{"formula": "monoclinic (P21/c) ZrO2 with Eu on 12.5% of the cation sites and compensating vacancies on 3.12% of the O sites", "case": "stress-free, one quasi-random Zr28Eu4O62 cell", "xc": "r2SCAN+rVV10", "average Bader charge of Eu [e]": 2.21, "average Bader charge of Zr [e]": 2.67, "average Bader charge of O [e]": -1.35}